Computed values

According to DFT-HSE06, the (100) surface of IrAu2Zn5 (space group I4/mmm) (4.0 Å film) has a calculated band gap of 0.00 eV.
According to TASK, AgIn₂Se₃I (space group P1) has a calculated band gap of 1.36 eV.
At the HSE03 level, BaMgPtGe₂(1 0 0) surface (space group I4̄m2) (thickness t = 8.8 Å) shows a calculated band gap of 0.00 eV.
According to DFT-HSE06, Zr₈CN₂(0 0 1) surface (space group C2/m) (thickness t = 4.9 Å) has a calculated band gap of 0.00 eV.